According to r2SCAN ΔSCF on r2SCAN+rVV10 geometries, a Ru atom (bonded to 7 C, and to 3 Mo of the surface) of intact adsorbed (2,4-dimethylpentadienyl)(ethylcyclopentadienyl)ruthenium on adsorbate-free Mo(110) (coverage 0.89 per nm²) (remark: not checked against measurements; partly dissociated, with a bond stretched by over 18%; less sure for a transition metal in a compound) has a core-level Ru 3d5/2 binding-energy shift (relative to Ru bonded to 10 C in gaseous Ru(EtCp)(dmpd), after adding the adsorbate-free surface's work function) of -1.08 eV, an initial-state part of the Ru 3d5/2 shift (relative to Ru bonded to 10 C in gaseous Ru(EtCp)(dmpd), after adding the adsorbate-free surface's work function) of 1.70 eV and a final-state (screening) part of the Ru 3d5/2 shift (relative to Ru bonded to 10 C in gaseous Ru(EtCp)(dmpd), after adding the adsorbate-free surface's work function) of -2.78 eV.

At the r2SCAN+rVV10 level, the reaction GeCl3* + H* → GeCl2* + HCl(g) (elimination from an adsorbed fragment; the group's Cl leaves with the other site's H) at the two atoms of one dimer (Si-GeCl3 and Si-H) on otherwise H-terminated Si(001)-(2×1) (2.36 nm² cell) (remark: not checked against measurements) shows a reaction energy (to the separated products, at the best site found) of 2.08 eV.

At the r2SCAN ΔSCF on HSE06 geometries level, a C atom (bonded to 1 C at 1.51 Å and 3 Si at 1.94 to 1.98 Å; 1.6 Å from the defect's centre; 6.3 Å into the 4H-SiC from the interface at the Si face (0001) of 4H-SiC) at a Si vacancy (charge +2; 5.8 Å into the 4H-SiC from the interface at the Si face (0001) of 4H-SiC) in a stack of SiO2 on 4H-SiC(0001) and (000-1) (remark: atoms' shifts narrowly missed their lab check; one small model of the interface; atoms move off their sites) shows a core-level C 1s binding-energy shift (relative to the mean line inside the 4H-SiC without the defect) of 1.78 eV.

According to RPBE on r2SCAN geometries, Mn diffusion by exchange with a vacancy in divanadium nitride (V2N) (space group No. 162) (on V's site, paired with a vacancy of V) has a magnetic moment of Mn (in the lowest state) of 1.97 μB.

At the r2SCAN with HSE06 band edges level, substitutional Cu on the Zr site (Cu_Zr) in hafnium zirconate (HfZrO4) (space group No. 65) (remark: less sure for a partly filled d or f shell; the host's gap may be too narrow; this method missed its lab check) shows a transition level above valence band (+2/-1) of 0.53 eV, a transition level below conduction band (+2/-1) of 4.77 eV, a transition level above valence band (-1/-2) of 1.95 eV, a transition level below conduction band (-1/-2) of 3.35 eV, a transition level above valence band (-2/-3) of 3.71 eV and a transition level below conduction band (-2/-3) of 1.59 eV.

At the rev-vdW-DF2 level, the reaction Ir(EtCp)(cod)* + O* → Ir(cod)* + cyclo[C(CH2CH3)(O)CHCHCHCH]* on Ir(100) (cod: 1,5-cyclooctadiene) (remark: this method missed its lab check; the path may rise further; only an estimate, as no saddle converged) shows an activation barrier from the separately adsorbed reactants of 0.42 eV.

According to CCSD(T)//ωB97X-D3(BJ), the gas-phase conversion of VCl4 to V(SiH3)Cl3 via silylation by SiH4 with release of HCl (remark: not checked against measurements) has a reaction enthalpy at 298 K of 101.6 kJ/mol.

According to r2SCAN+rVV10, the reaction CCTBA → CO* + C11H10Co2O5* (dissociative adsorption) on bare Rh(111) (0.99 nm² cell) (remark: other bonds change too; r2SCAN+rVV10's magnetism here may be an artefact) has a zero-point correction to the reaction energy (from the separated reactants to the product) of -0.08 eV.

At the PBEsol on rescaled r2SCAN geometries level, a substrate-free layer, 1.79 nm thick, parallel to the (100) plane of tantalum(IV) carbide (TaC) (space group No. 225) (8 atomic layers, 300 K, current along [011]) (remark: not checked against measurements) shows a ballistic conductance per width of 24.0 G₀/nm, a ballistic conductance per cross-sectional area of 1.05 ×10¹⁵ S/m², a ratio to the bulk's ballistic conductance per area of 0.966 and a ratio to the bulk's conductivity (at the same constant relaxation time) of 0.828.

At the harmonic transition-state theory on rev-vdW-DF2 level, the reaction Ti(N(CH3)2)2Cl2* + H* → Ti(N(CH3)2)Cl2* + HN(CH3)2* on Si/Ti-terminated C54-TiSi2(131) (axes a < b < c) (remark: this method missed its lab check on barriers) shows a log10 of the forward rate constant in s⁻¹ (200 °C, per site at unit coverages) of 1.0, a log10 of the forward rate constant in s⁻¹ (300 °C, per site at unit coverages) of 3.3, a log10 of the forward rate constant in s⁻¹ (400 °C, per site at unit coverages) of 4.9 and a log10 of the backward rate constant in s⁻¹ (300 °C, per site at unit coverages) of -7.0.

At the PBEsol on HSE06 geometries level, substitutional Bi on the Al site in alpha-alumina (space group R3̄c) (charge -1, spin 1/2, about C3 symmetry, nucleus: Bi with 3 O at 2.14 Å, part of the defect and with the most spin) (remark: the isotropic part lacks core polarization) shows an isotropic ²⁰⁹Bi hyperfine coupling a of -500 MHz and an axial ²⁰⁹Bi hyperfine coupling b (A∥ = a + 2b) of 878 MHz.

At the rev-vdW-DF2 level, the CCHCHCO/Pt(111) adsorption system shows a net Bader charge on the adsorbate of -0.16 e, a work function change on adsorption (one adsorbate per 1.29 nm²) of -0.44 eV and a highest harmonic wavenumber of the adsorbate of 3078 cm-1.

At the HSE06 on r2SCAN geometries level, a Zn atom (bonded to 3 O; 3.44 Å from the defect) at an O vacancy with one H 2.5 Å away (charge -1; as H on metal; the missing O was bonded to 2 Ga and 1 Zn; the metals nearest to the vacant site are Ga at 1.4 Å, Zn at 1.6 Å, Ga at 2.9 Å, Ga at 3.4 Å and Zn at 3.4 Å) in amorphous In-Ga-Zn-O (In:Ga:Zn = 2:3:1) (remark: such values missed their lab check; a learned potential made the glass; metals trap two of the electrons, and in HSE06 such forms are almost never as stable as charge +1) shows a quadrupole coupling C_Q of ⁶⁷Zn of 58.9 MHz.

At the r2SCAN ΔSCF on r2SCAN+rVV10 geometries level, a C atom (bonded to 2 H, O and C) of intact adsorbed EtOH on bare 4H-SiC(11-20) (coverage 0.93 per nm²) (remark: at best metastable, as a reacted form is lower) shows an initial-state part of the C 1s shift (relative to the substrate's own line) of 2.71 eV.

At the RPBE//rev-vdW-DF2 level, the reaction Ni(dmap)* → Ni* + dmap* on Al/Ni-terminated NiAl(110) precovered with 5.3 Al(CH3) per nm² (0.94 nm² cell, dmap: 1-dimethylamino-2-propoxide) (remark: an adsorbed state may be short-lived; the saddle has no imaginary mode on a rigid slab; a lower path may have been missed; DFT didn't follow the whole path) shows a reverse activation barrier from the separately adsorbed products of 1.43 eV.

At the rev-vdW-DF2 level, the reaction Si3H8* → SiH3SiH2SiH2* + H* on Si-terminated PtSi(011) (axes b < a < c) precovered with 15.8 Si per nm² (1.58 nm² cell) (remark: the search may have missed a lower arrangement of the layer) shows a Si-H distance in the transition state (breaking bond) of 1.66 Å, a magnitude of the transition state's imaginary frequency (rigid slab) of 220 cm-1, a net Bader charge on the adsorbate in the transition state of -0.24 e and a zero-point correction to the forward barrier of -0.05 eV.

According to HSE06, substitutional Gd on the Al site (Gd_Al) in rhombohedral perovskite lanthanum aluminum oxide has a highest stable charge of 1 e and a lowest stable charge of 0.00 e.

At the PBEsol on rescaled r2SCAN geometries level, a substrate-free layer, 0.9 nm thick, parallel to the (100) plane of hafnium(III) nitride (HfN) (space group No. 225) (4 atomic layers) (remark: this method missed its lab check on elements' work functions) shows a work function of 2.26 eV.

According to r2SCAN, SiGe (F-43m) with Se on 6.25% of the Si sites (1.5×10²¹ cm⁻³) (ordered alloy, periodic array of neutral dopants, at the undoped r2SCAN lattice, a competing form, site symmetry 3m) (remark: not checked against measurements) has an energy relative to the preferred form with site symmetry -43m of 0.45 eV, a mean nearest-neighbor distance of Se of 2.655 Å, a shortest nearest-neighbor distance of Se of 2.483 Å, a longest nearest-neighbor distance of Se of 3.169 Å and a displacement of Se from the lattice site of 0.98 Å.

At the PBEsol on HSE06 geometries level, substitutional Si on the Al site paired with substitutional Ti on the Al site (Si_Al–Ti_Al) in aluminium nitride (AlN) (charge +1, spin 1/2, about C1 symmetry, nucleus: Al with 4 N at 1.87 to 1.95 Å, 3.17 Å from the atom with the most spin) (remark: the isotropic part lacks core polarization) shows an isotropic ²⁷Al hyperfine coupling a of 16.2 MHz and an axial ²⁷Al hyperfine coupling b (A∥ = a + 2b) of 1.37 MHz.

According to r2SCAN-D4/SMD//B3LYP-D4, the aqueous oxidation of the Si-Si bond of SiH2-Si on an edge of a ten-atom cage cut from silicon and capped with H, as on a (100) face (a cluster model of silicon) by ClO⁻ (3 further explicit waters, etchant at 1 mol/L, multistep oxidation) (remark: this method missed its lab check; the change with temperature is unreliable; only the oxidant's O transfer was searched, and its Cl transfer may be much faster) has a log10 of the Eyring rate per bond in s⁻¹ (80 °C, 1 mol/L of etchant) of 4.9.

According to r2SCAN+rVV10, the etch step (*Ge)2(*GeI)GeI + Br(g) → (*Ge)2GeIBr + *GeI• (Br• breaking the Ge-Ge dimer bond) on (2×1) Ge(100) with I on every dimer atom, one each (1.28 nm² cell) (remark: a ligand bridges two atoms, which the equation doesn't show; its electronic state is in doubt) has a length of the new Ge-Br bond in the product of 2.31 Å.

At the r2SCAN level, the 21 non-hydroxyl O atoms (those within 4 Å of the defect) at an O vacancy holding two H (charge +2; as one H on metal and a hydroxyl; the missing O was bonded to 1 In, 1 Ga and 1 Zn; nearest metals Zn at 1.9 Å, Ga at 2.1 Å, In at 2.9 Å, Ga at 3.3 Å and Ga at 3.3 Å) in amorphous In-Ga-Zn-O (In:Ga:Zn = 1:2:1) (remark: not checked against measurements; a learned potential made the glass; without the cell's charged background, about 0.2 eV higher per unit of positive charge) shows a mean initial-state O 1s binding-energy shift (relative to the same atoms without the defect) of 0.19 eV.

At the r2SCAN level, an O atom (bonded to 2 In, 1 Ga and 1 Zn; 2.96 Å from the defect) at interstitial H (charge +1; as a hydroxyl; nearest metals In at 2.5 Å, In at 2.5 Å, In at 2.7 Å, Zn at 3.0 Å and In at 3.3 Å) in amorphous In-Ga-Zn oxide (In:Ga:Zn = 2:1:2) (remark: such values missed their lab check; a learned potential made the glass) shows a quadrupole coupling C_Q of ¹⁷O of 3.70 MHz and a field-gradient asymmetry η of 0.74.

At the r2SCAN level, a Zn atom (bonded to 4 O; 3.54 Å from the defect) at interstitial H (charge -1; as H on metal; nearest metals Zn at 1.6 Å, Zn at 1.7 Å, Zn at 2.9 Å, Zn at 3.2 Å and Zn at 3.2 Å) in a-In-Zn-O (cation ratio In:Zn = 1:5) (remark: such values missed their lab check; a learned potential made the glass; usually not the lowest form at this charge; includes a lasting rearrangement of the glass; the sign means little, as η is near 1) shows a quadrupole coupling C_Q of ⁶⁷Zn of -11.8 MHz and a field-gradient asymmetry η of 0.94.

At the rev-vdW-DF2 level, the reaction Ti(N(CH3)2)2Cl2* → Ti(N(CH3)2)2Cl* + Cl* on Al-terminated Al3Ti(110) precovered with 8.6 Cl per nm² (1.4 nm² cell) (remark: this method missed its lab check on clean surfaces' barriers; the surface itself rearranges; the layer rearranges into a higher form than its reference, and a lower one may exist; may include a further rebuilding of the surface; the layer is metastable; only an estimate, as no saddle converged; it binds differently on the clean surface) shows an energy of the transition state less that on the clean surface, both relative to the gas of 2.69 eV.

At the r2SCAN level, polar orthorhombic (Pca21) Hf0.5Zr0.5O2 with Ho on 12.5% of the cation sites and compensating vacancies on 3.12% of the O sites (stress-free, one quasi-random Hf14Zr14Ho4O62 cell, single domain, axis 1 the long one and 3 along the polarization as counted from fluorite) (remark: not checked against measurements) shows a piezoelectric constant d31 of 1.4 pm/V, a piezoelectric constant d32 of -3.2 pm/V, a piezoelectric constant d15 of 3.0 pm/V and a piezoelectric constant d24 of 9.7 pm/V.

According to G0W0@ωB97X-D3(BJ)//ωB97X-D3(BJ), gaseous Pt(CO)2(SMe2) (name: dicarbonyl(dimethyl sulfide)platinum) (remark: not checked against measurements) has a binding energy of occupied level 7 (counted from the highest, with levels of like energy grouped) of 13.0 eV, a binding energy of occupied level 8 (counted from the highest, with levels of like energy grouped) of 13.6 eV, a binding energy of occupied level 9 (counted from the highest, with levels of like energy grouped) of 15.0 eV, a binding energy of occupied level 10 (counted from the highest, with levels of like energy grouped) of 15.2 eV, a binding energy of occupied level 11 (counted from the highest, with levels of like energy grouped) of 15.3 eV and a binding energy of occupied level 12 (counted from the highest, with levels of like energy grouped) of 15.4 eV.

At the r2SCAN level, S at the (20-21)[1-210] symmetric tilt grain boundary in hcp Ru (substituting for Ru, 1.39 solute atoms per nm²) shows a shortest S-Ru distance of 2.40 Å, a Bader charge of the S solute of -0.63 e and an expansion normal to the boundary, relative to the clean one of -0.02 Å.

According to r2SCAN, an O atom (bonded to 1 Ga and 3 Zn; 3.32 Å from the defect) at interstitial H (charge -1; as a hydroxyl; nearest metals Zn at 2.5 Å, Ga at 2.5 Å, Zn at 2.6 Å, Zn at 2.7 Å and Zn at 3.0 Å) in a-Ga-Zn-O (cation ratio Ga:Zn = 1:2) (remark: such values missed their lab check; a learned potential made the glass; metals trap two of the electrons, and in HSE06 such forms are almost never as stable as charge +1; includes a lasting rearrangement of the glass) has a quadrupole coupling C_Q of ¹⁷O of -2.95 MHz and a field-gradient asymmetry η of 0.74.

At the r2SCAN+rVV10 level, a Si dangling bond (backed by two Si and one Ge) near the interface of SiO2 on Si0.75Ge0.25(110) strained to Si (0.8 Å into the Si0.75Ge0.25 from interface 2, total charge 0, reaction: Si• + H2O → Si-OH + H) (remark: one path at one site in one model; the bonds that change differ from those named; the released atom ends up bonded, not free; not checked against measurements) shows an energy of the transition state relative to the neutral dangling bond alone and H2O in the gas of 0.67 eV and an energy of the final state relative to the neutral dangling bond alone and H2O in the gas of 0.23 eV.

At the r2SCAN level, substitutional Al on the Zn site paired with substitutional Na on the Zn site (Al_Zn–Na_Zn) in zinc monoxide (ZnO) (charge 0, C1 symmetry, local vibrational mode: the 6th highest of 7, in a phonon gap) (remark: its lab check passed, but had no case like this) shows a harmonic wavenumber of 310 cm-1.